Simulation summary

We ran r²SCAN+rVV10 on the reaction O-H* + GeMe4 → O-GeMe3* + CH4 (first ligand exchange) on OH-terminated α-cristobalite SiO₂(101) with 4.9 OH nm⁻² as single silanols (1.63 nm² supercell) (remark: not checked against measurements) and found that its adsorption energy before reaction (negative if bound) is -0.45 eV, its reaction energy (from the separated reactants to the separated products) is -1.16 eV, its reaction energy (from the separated reactants to the adsorbed products, before desorption) is -1.33 eV and its desorption energy of the gaseous product is 0.17 eV. We ran HSE06 on r²SCAN geometries on an O atom (bonded to 1 In, 1 Ga and 2 Zn; 2.75 Å from the defect) at interstitial H (charge +1; as a hydroxyl; nearest metals Ga at 2.3 Å, Ga at 2.7 Å, In at 2.8 Å, Zn at 2.9 Å and In at 3.0 Å) in amorphous InGaZnO4 (cooled at 3 K/ps) (remark: such values missed their lab check; a learned potential made the glass; includes a lasting rearrangement of the glass) and found that its quadrupole coupling C_Q of ¹⁷O is 3.74 MHz.